Sr2NdO3 (space group Immm) was studied in r2SCAN+rVV10, where its shear modulus equals 69 GPa and its Young's modulus equals 171 GPa.